First-principles data

With r2SCAN, we obtain for Cu2AuGa2 (C2/m, monoclinic) an imaginary part of the interband dielectric function at 0.5 eV of 107, an imaginary part of the interband dielectric function at 0.75 eV of 67, an imaginary part of the interband dielectric function at 1 eV of 45, an imaginary part of the interband dielectric function at 1.25 eV of 31, an imaginary part of the interband dielectric function at 1.5 eV of 23 and an imaginary part of the interband dielectric function at 2 eV of 18. Calculations on Ta3Al3B (Fd-3m) with r2SCAN yield an imaginary part of the interband dielectric function at 3 eV of 19 and an imaginary part of the interband dielectric function at 5 eV of 11.